DFT results

Formula, Theory, Log10 of the direct hole Auger coefficient Cp [cm⁶/s], Height of the lowest X or L valley [eV]
InAs under +1.25% strain, "VASP (HSE06, coarse mesh)", -27.39, 1.19